First-principles data

## CCHCC(ads) → CHC(ads) + C2(ads) on mixed-terminated (Al/Co) CoAl(110)
harmonic transition-state theory on optB88-vdW//rev-vdW-DF2 results
remark: the same calculation in rev-vdW-DF2 missed its lab check on barriers; the program warned about an electronic state
log10 of the reverse rate coefficient in s⁻¹ per surface site at 300 °C, for unit coverages of the reacting species: 5.3

## the reaction Al(CH3)F2* → Al(CH3)F* + F* on Mo(111)
rev-vdW-DF2 results
breaking Al-F bond distance at the TS: 3.73 Å
magnitude of the imaginary vibrational wavenumber at the saddle point, slab kept rigid: 82 1/cm
q$_{Bader}$(ads) at the TS: -0.66 e
zero-point energy correction to the forward activation energy: -0.03 eV

## InGaZnO$_4$ (amorphous, low density, 4.75 g/cm³), Zn atom (bonded to 4 O; 3.45 Å from the defect) at interstitial H (charge -1; as H on metal; nearest metals Ga at 1.7 Å, Zn at 1.7 Å, Zn at 3.4 Å, In at 3.6 Å and Zn at 3.6 Å)
HSE06 on r²SCAN geometries results
remark: such values missed their lab check; a learned potential made the glass; usually not the lowest form at this charge
⁶⁷Zn quadrupolar coupling constant C_Q: -29.2 MHz

## helium–ruthenium neutral-atom pair in isolation, lowest electronic state found, spin-unrestricted
scalar-relativistic r²SCAN results
net number of unpaired spins at a separation of 0.35 Å: 2
net number of unpaired spins at a separation of 0.4 Å: 2
net number of unpaired spins at a separation of 0.45 Å: 2
net number of unpaired spins at a separation of 0.5 Å: 2
net number of unpaired spins at a separation of 0.6 Å: 2
net number of unpaired spins at a separation of 0.7 Å: 2

## wurtzite GaN, Tc incorporated on the Ga sublattice, net magnetization 2 μB (q = +2), 1 μB (q = +1)
r2SCAN results
remark: such values missed their lab check
Franck–Condon shift d$_{FC}$ in charge state +2, from the geometry of charge state +1: 0.48 eV
Huang–Rhys factor in charge state +2, starting from the geometry of charge state +1: 10
effective mode energy in charge state +2, one-dimensional +2/+1 configuration coordinate: 39 meV
Franck–Condon shift d$_{FC}$ in charge state +1, from the geometry of charge state +2: 0.47 eV
Huang–Rhys factor in charge state +1, starting from the geometry of charge state +2: 10
effective mode energy in charge state +1, one-dimensional +2/+1 configuration coordinate: 38 meV

## beta-Si$_3$N$_4$, (O$_\text{N}$–Mg$_\text{Si}$) defect complex, charge +1, spin 1, on the N site with 3 Si at a mean 1.74 Å, about C1 symmetry, nucleus: Mg with 3 N at 1.90 to 2.01 Å and 1 O at 1.94 Å, part of the defect, 1.97 Å from the atom with the most spin
PBEsol on HSE06 geometries results
²⁵Mg quadrupolar coupling constant C$_Q$: -8.78 MHz
net spin within the atom's Voronoi cell: 0.000 electrons

## MgO, (F$_\text{O}$–F$_\text{O}$) defect complex, in its lowest form at each charge
HSE06 results
remark: not checked against measurements
lowest eigenvalue of the elastic dipole tensor in charge state 0 (positive for lattice expansion): 14.2 eV
intermediate principal elastic dipole component, charge 0 (sign convention: positive = expansive): 14.7 eV
maximum eigenvalue of the elastic dipole tensor P$_{ij}$ for q = 0 (positive = expansive): 21.5 eV

## Ge–O bond cleavage in Ge(OH)$_3$-OGe(OH)$_3$ (a cluster model of GeO$_2$) by HBr in aqueous solution, 3 further explicit waters, etchant at 1 mol/L, its parts already together, associative path
ωB97M-V/SMD//B3LYP-D4 results
remark: this method missed its lab check
electronic energy of the entrance-channel complex relative to the separated-reactant asymptote: -63.8 kJ mol⁻¹
electronic energy of transition state 1 (germanium–bromine bond formation) referenced to the infinitely separated reactants: -41.2 kJ mol⁻¹
electronic energy of formation of the first intermediate (adduct) from the isolated reactants: -48.4 kJ mol⁻¹
electronic energy ΔE of the second TS (transfer of H) measured from the separated reactants: -38.0 kJ mol⁻¹
E$_{el}$(INT2, adduct) − E$_{el}$(separated reactants): -49.8 kJ mol⁻¹
electronic energy of TS3 (Ge-O bond cleavage) relative to the separated reactants: -36.5 kJ mol⁻¹

## α-As$_2$Te$_3$ (space group C2/m), F$_\text{Te}$, on the 4i site with 3 As neighbours at a mean 2.82 Å, in the growth that favours it most, with chemical potentials relative to the elements of -3.07 eV for F and -0.01 eV for Te
r²SCAN+rVV10 with HSE06 band edges results
remark: not checked against measurements
formation energy (charge +1, Fermi level at VBM): 0.48 eV
formation energy (charge -1, Fermi level at VBM): 1.57 eV
formation energy (E$_F$ = E$_g$/2): 0.87 eV

## Cu/Si(100)-p(2×2) (single adatom, clean surface with buckled dimers)
r²SCAN+rVV10 results
remark: this method missed its lab check on barriers; the adatom is metastable, as it's lower once it enters or rearranges the surface; it may sink or react before it hops; a lower route may have been missed
adatom migration barrier for hopping in the second most favorable direction: 0.819 eV

## PF$_3$-covered Al-terminated NiAl(100), 1.0 nm² cell
rev-vdW-DF2 results
Φ(θ = 1.0 nm⁻²): 4.59 eV
average Bader charge per adsorbate at a coverage of 1.0 nm⁻²: -1.85 e
Φ(θ = 2.0 nm⁻²): 4.87 eV
average Bader charge per adsorbate at a coverage of 2.0 nm⁻²: -1.83 e
Φ(θ = 3.0 nm⁻²): 5.16 eV
average Bader charge per adsorbate at a coverage of 3.0 nm⁻²: -1.79 e

## Ge in place of one Co atom 1.9 Å below the ferromagnetic Co(0001) surface
rev-vdW-DF2 results
Ge height above the topmost atoms of the clean surface: -1.96 Å
off-centre displacement of the germanium atom: 0.02 Å
Ge–Co nearest-neighbour distance: 2.48 Å
AIM atomic charge q_Ge: 0.08 e
change in the slab's magnetic moment: -3.2 μB
maximum displacement of the host atoms: 0.06 Å

## hydroxylated α-cristobalite SiO$_2$(101) with 4.9 single silanols per nm², reaction O-Hf(NEtMe)3* → O-Hf(NEtMe)(NMeCHMe)* + HNEtMe (hydrogen transfer between ligands; following O-H* + Hf(NEtMe)4 → O-Hf(NEtMe)3* + HNEtMe; the grafted Hf is bonded to one O and one OH of the surface), 1.63 nm² cell
ωB97M-V//r²SCAN+rVV10 results
remark: not checked against measurements
reaction energy to separated products at the most favourable site found: 2.44 eV

## Si dangling bond back-bonded to two Si and one O near the Al$_2$O$_3$/Si(001) interface, 0.6 Å into the Si from interface 1, the upper (001) face of Si against Al2O3, total charge 0, reaction: Si• + H2 → Si-H + H
r²SCAN+rVV10 results
remark: one path at one site in one model; the released atom ends up bonded, not free; may include a change elsewhere in the stack; the same calculation in HSE06 missed its lab check
IS energy referenced to the separated reactants, neutral dangling bond and gas-phase H$_2$: 0.02 eV
saddle-point energy relative to the neutral dangling bond and H$_2$ at infinite separation: 0.87 eV
reaction energy at infinite separation of reactants and products: 1.21 eV

## amorphous In-Ga-Zn oxide (In:Ga:Zn = 1:3:6), Ga atom (with a share of the trapped electrons; neighbours O at 1.84, 1.86 and 1.89 Å; nearest metal Ga at 2.74 Å; 1.43 Å from the defect) at an O vacancy (charge 0; the missing O was bonded to 2 Ga and 2 Zn; nearest metals Ga at 1.4 Å, Ga at 1.6 Å, Zn at 2.1 Å, Zn at 2.5 Å and Zn at 3.3 Å)
r2SCAN results
remark: not checked against measurements; a learned potential made the glass; with the core hole its sign may differ
initial-state chemical shift of the Ga 1s binding energy from its mean in the defect-free film: -0.12 eV
Ga 1s BE shift (initial state only, same atom, defective minus pristine): 0.16 eV

## amorphous phase of ZrO$_2$, one N2 molecule, at one cell's bottleneck, centred 1.51 Å from the nearest atom of the undisturbed glass, closest contact N to O 2.03 Å
r²SCAN on r²SCAN+rVV10 geometries results
remark: not checked against measurements; a learned potential made the glass; for the intact gas, which may also react with the glass; one of the path's saddles is unconfirmed, so the barrier may be too low; a lower path may be missing
bottleneck energy of the easiest permeation path through the glass, relative to the permeant in vacuum: 5.38 eV
migration barrier from the lowest-energy site to the highest saddle point on the most favorable path through the glass: 3.41 eV

## gas-phase oxidative addition of HI to PtCl2(CO) to form PtHCl2I(CO)
transition-state theory with Eckart tunneling on ωB97M-V//ωB97X-D3(BJ) results
remark: this method missed its lab check on rates; overstated, as the saddle lies below the reactants; may be far slower at low pressure
log₁₀ of the second-order rate constant (cm³ molecule⁻¹ s⁻¹) in the infinite-pressure limit at 100 °C: -9.9
log₁₀ of the second-order rate constant (cm³ molecule⁻¹ s⁻¹) in the infinite-pressure limit at 200 °C: -10.4
log₁₀ of the second-order rate constant (cm³ molecule⁻¹ s⁻¹) in the infinite-pressure limit at 300 °C: -10.8
log₁₀ of the second-order rate constant (cm³ molecule⁻¹ s⁻¹) in the infinite-pressure limit at 400 °C: -11.1

## gas-phase dissociation In(MeCp)Me2⁺ → InMe2⁺ + MeCp
ωB97M-V//ωB97X-D3(BJ) results
remark: not checked against measurements
ΔE of dissociation at 0 K: 1.19 eV

## polar Pca2₁ phase of ZrO$_2$ with 18.8 cat.% Cr and compensating vacancies on 4.69% of O sites, stress-free, one quasi-random Zr26Cr6O61 cell, single domain, axis 1 the long one and 3 along the polarization as counted from fluorite
HSE06 results
remark: not checked against measurements; the polar phase is strongly distorted
stress-form piezoelectric constant (e33): -1.59 C m⁻²
stress-form piezoelectric constant (e31): -0.85 C m⁻²
stress-form piezoelectric constant (e32): -0.79 C m⁻²
stress-form piezoelectric constant (e15): -0.08 C m⁻²
stress-form piezoelectric constant (e24): 0.43 C m⁻²

## solid Co(C6H10)(C5H5) (C6H10 has SMILES C=C(C)C(=C)C), molecular crystal, space group P21/c, 4 formula units per primitive cell
r²SCAN+rVV10//rev-vdW-DF2 results
remark: the same calculation in rev-vdW-DF2 missed its lab check on differences between like compounds; melting and decomposition are ignored; a very soft mode may overstate the entropy and pressure
log10(p$_{vap}$/Pa) at 0 °C: -1.1
log10(p$_{vap}$/Pa) at 25 °C: 0.3
log10(p$_{vap}$/Pa) at 50 °C: 1.4
log10(p$_{vap}$/Pa) at 100 °C: 3.3
T$_{sub}$ at a vapor pressure of 1 Torr: 340 K

## monoclinic HfO$_2$ (space group P2$_1$/c), (H$_\text{i}$–C$_\text{O}$) defect complex, on the O site with 3 Hf neighbours at a mean 2.08 Å, net spin 1 μB at charge +2 and 0 μB at charge +1
HISS results
remark: it has rearranged away from the named sites; one charge is never the lowest (negative U); the host also self-traps holes; such barriers missed their lab check, and real ones can be far lower
classical activation energy for hole capture at charge +1, from the CC diagram: 0.69 eV
hole capture barrier from Marcus theory (initial charge state +1): 0.68 eV

## electron-induced ion-pair dissociation of gaseous Pd(CO)$_3$ into CO⁺ and Pd(CO)$_2$⁻
ωB97M-V//ωB97X-D3(BJ) results
remark: not checked against measurements
thermochemical threshold E$_{th}$(0 K): 14.50 eV

## In$_2$O$_3$ (amorphous), In atom (bonded to 6 O; 3.84 Å from the defect) at an O vacancy (charge 0; the missing O was bonded to 3 In; nearest metals In at 1.9 Å, In at 2.4 Å, In at 3.1 Å, In at 3.7 Å and In at 3.8 Å)
r2SCAN results
remark: such values missed their lab check, which had only other elements; a learned potential made the glass; the structure isn't a minimum in HSE06; it may ionize in a larger cell; includes a lasting rearrangement of the glass
¹¹⁵In quadrupolar coupling constant C_Q: 61 MHz
EFG asymmetry parameter η: 0.63

## gas-phase silylation TiCpCl3 + Si2H6 → Ti(SiH3)CpCl2 + SiH3Cl
ωB97M-V//ωB97X-D3(BJ) results
remark: not checked against measurements
enthalpy of the singlet transition state relative to the separated reactants at 298 K: 190.2 kJ mol⁻¹

## SiI$_4$ on unpassivated, bare Cu(111), coverage 1.14 per nm², reacted: split into SiI (on Cu) and 3 × I (on Cu), 3 I-Si bonds opened
r²SCAN+rVV10 results
minimum I-Cu distance between adsorbate I and surface Cu: 2.66 Å
minimum Si-Cu distance between adsorbate Si and surface Cu: 2.24 Å

## amorphous indium gallium zinc oxide with an atomic ratio of In:Ga:Zn = 1:1:4, O atom (of a hydroxyl; neighbours Zn at 2.02 Å (which has 4 O), Zn at 2.09 Å (4 O), In at 2.27 Å (5 O); H at 0.982 Å; 0.98 Å from the defect) at an O vacancy holding two H (charge +2; as one H on metal and a hydroxyl; the missing O was bonded to 1 In and 3 Zn; nearest metals Zn at 1.9 Å, Zn at 2.0 Å, Zn at 2.4 Å, In at 2.6 Å and Ga at 3.1 Å)
LAK ΔSCF on r²SCAN geometries results
remark: a learned potential made the glass; without the cell's charged background, about 0.2 eV higher per unit of positive charge
ΔBE(O 1s) relative to the O mean in the defect-free film: 1.60 eV

## gaseous GeClI, name: chloroiodogermylene
CCSD(T)//ωB97X-D3(BJ) results
remark: not checked against measurements
IE_ad: 9.43 eV
adiabatic electron affinity EA_ad: 1.69 eV

## CsCl-type MgY, r2SCAN structure
r²SCAN + Boltzmann transport with a constant mean free path results
remark: not checked against measurements
relative resistivity change in a transverse magnetic field (orbital effect, averaged over three axes, B times mean free path of 100 T nm): 0.72 %
relative resistivity change in a transverse magnetic field (orbital effect, averaged over three axes, B times mean free path of 1000 T nm): 14 %
orbital contribution to the longitudinal magnetoresistance at Bλ = 100 T nm, averaged over x, y and z: 0.37 %
orbital contribution to the longitudinal magnetoresistance at Bλ = 1000 T nm, averaged over x, y and z: 7.1 %

## polar orthorhombic (Pca21) ZrO2 with Ba on 3.12% of the cation sites and compensating vacancies on 1.56% of the O sites, (111) film at -3% biaxial strain, one quasi-random Zr31BaO63 cell, single domain, axis 1 the long one and 3 along the polarization as counted from fluorite
LDA results
remark: not checked against measurements
stiffness tensor element c$_{44}$: 87 GPa
stiffness tensor element c$_{55}$: 98 GPa
stiffness tensor element c$_{66}$: 125 GPa

## bare (111)-oriented iridium surface, surface Ir atom (bonded to 9 Ir, and to O of the adsorbate; 0.1 Å above the adsorbate-free surface's top heavy atom; one of 3 alike) beside intact adsorbed O3, coverage 0.98 per nm²
r²SCAN on r²SCAN+rVV10 geometries results
remark: at best metastable, as a reacted form is lower
atoms-in-molecules (AIM) charge on Ir in the ground state: 0.24 e
final-state Bader charge of Ir, including the core-hole charge: 0.06 e
range of initial-state Ir 4f7/2 core-level shifts among like atoms (max − min): 0.30 eV

## reaction Ru(EtCp)2(g) + 1/2 [AlCl3]2(g) + 13/2 H2(g) → RuAl(s) + 7 C2H4(g) + 3 HCl(g)
CCSD(T) with measured sublimation enthalpies and rev-vdW-DF2's formation energy of the solid results
reaction enthalpy at 298 K: 5.23 eV

## 4H-SiC (space group P6$_3$mc), Li$_\text{Si}$, 4H polytype, quasi-cubic (k) Si site, charge -3, no free-carrier scattering, 1e20 defects/cm³, averaged over directions
PBEsol (partly with r²SCAN force constants) + T-matrix and Boltzmann transport results
remark: the same calculation in r2SCAN missed its lab check on dopants that give free carriers; the defect's scattering is probably a little low
lattice thermal conductivity κ$_L$ at 300 K including only the force-constant perturbation of the defect: 228 W m-1 K-1